Simulation summary

r2SCAN + T-matrix predicts that substitutional tungsten in carbon (Fd-3m, #227) (q = +1, spin S = 1/2) (remark: not checked against measurements; leaves out scattering by the defect's spin or reorientation; rough, as its electronic state depends on the k-points; the force constants are rough) has a minimum resonant phonon-scattering frequency, sharp or broad, from the phase shifts δ(ω) of 3.7 THz.

PBEsol (partly with r2SCAN force constants) + T-matrix gives rhodium incorporated on the carbon sublattice in 4H-carborundum (4H, C(k) site, q = +1) (remark: not checked against measurements; the defect's scattering is probably a little low; a charged defect's resonance can depend on the cell's size; from a small supercell, whose images affect the defect strongly) a minimum resonant phonon-scattering frequency, sharp or broad, from the phase shifts δ(ω) of 2.4 THz.